{"formula": "monoclinic Ga2InScN4", "sg": "Pm", "xc": "PBE", "remark": "doubtful: it includes the strain energy of another functional's geometry", "ΔH_mix relative to InGaN2 (Pmn21) and ScGaN2 (Pmn21) [meV/atom]": 7.701}